{"compound": "amorphous InGaZnO4 of low density (5.53 g/cm³)", "system": "In atom (bonded to 6 O at 2.14 to 2.29 Å), defect-free, quenched sample 6", "method": "LAK on r2SCAN geometries", "remark": "such values missed their lab check, which had only other elements; a learned potential made the glass", "quadrupole coupling C_Q of ¹¹⁵In [MHz]": 164}
{"compound": "SF₆ on amorphous SiO₂ with 4.1 OH/nm²", "system": "coverage 0.69 per nm², intact", "method": "r2SCAN+rVV10", "remark": "one small patch, and a learned potential made the glass; the surface is metastable, as it has a lower form", "shortest nonbonded distance from adsorbate F to surface Si [Å]": 3.28, "largest change in S-F bond length on adsorption [Å]": 0.022}
{"compound": "a-HfO₂ (6.7 OH/nm²)", "system": "reaction O-[C4H12NSi]* + HfI4 → O-HfI3* + [C4H12NSi]I at a full inhibitor layer of bis(dimethylamino)dimethylsilane (bound by SiMe2(NMe2)2 + H* → SiC4H12N* + C2H7N; 1.7 per nm²), 1.19 nm² cell, gas at 10 Pa", "method": "transition-state theory on rev-vdW-DF2//r2SCAN+rVV10", "remark": "not checked against measurements; an unconfirmed saddle; one patch of a glass that a learned potential made; with estimated vibrations", "log10 of the rate constant of the reaction from the adsorbed state in s⁻¹ (250 °C)": -6.2}